Computed values

HSE run on monoclinic ZrO2 [P21/c], Sc on Zr's site next to Sc on Zr's site, charge -1, spin 1/2, about C1 symmetry, nucleus: Zr with 7 O at 2.05 to 2.24 Å, 2.24 Å from the atom with the most spin (remark: this charge is never the stable one; the isotropic part lacks core polarization) finished: axial hyperfine parameter b of ⁹¹Zr (defined by A∥ = a + 2b) = 0.54 MHz
DD-PBE0 on HSE06 geometries run on ZrHfO4 [#7], Al-La pair (Al_Zr–La_Hf), polar orthorhombic phase, Hf and Zr in alternate (001) planes, charge -1, spin 1/2, about C1 symmetry, nucleus: Zr with 7 O at 2.02 to 2.36 Å, 3.66 Å from the atom with the most spin (remark: this charge is never the stable one; the isotropic part lacks core polarization) finished: axial hyperfine parameter b of ⁹¹Zr (defined by A∥ = a + 2b) = -1.52 MHz